r²SCAN+rVV10 predicts that a (110)-oriented surface of Br$_3$CsIn (Fm$\bar{3}$m, no. 225) (film 16.1 angstroms in thickness) has an ionization potential of 5.24 eV.